Calculated properties

Task: estimate the PBEsol result for BiSbTi₄O₁₁ (No. 8) (remark: doubtful: the cell and its end members may not have kept one structure).
Answer: mixing energy relative to Bi₂Ti₄O₁₁ and Sb₂Ti₄O₁₁ in the C2/m structure -0.540 meV/atom